{"formula": "ordered AlTe0.5Se0.25S0.25", "sg": "P3m1, #156", "case": "neutral selenium-on-sulfur antisite defect, supercell size: 32 atoms", "xc": "PBE+D3", "calculated widest gap near the Fermi level [eV]": 0.825, "calculated gap between filled and empty levels [eV]": 0.825}